Formula  Space group  Theory  Remark  Total energy with respect to the Immm structure [meV atom⁻¹]
LiC  F-43m  WC  doubtful: it includes the strain energy of another functional's geometry  2516